Computed values

Formula; System; Method; Remark; Activation energy from the adsorbed state [eV]; Transition-state energy relative to the separated reactants [eV]
bare Si(100) in the p(2×2) buckled-dimer reconstruction; reaction Ge2H6 → GeH3* + GeH3*, 1.18 nm² surface unit cell; r²SCAN+rVV10; "this method missed its lab check on barriers; a lower path may exist"; 0.71; 0.00
methyl-terminated amorphous SiO2 with residual OH (2.8 Si-CH3 and 1.4 OH per nm²), a model of SiOCH; reaction O-H* + BuCN → O-(BuCN·H)* (BuCN = pentanenitrile), 1.45 nm² surface unit cell; rev-vdW-DF2//r²SCAN+rVV10; "r2SCAN+rVV10 missed its lab check on barriers; one patch of a glass that a learned potential made; the slab may have a lower form"; 2.00; 1.14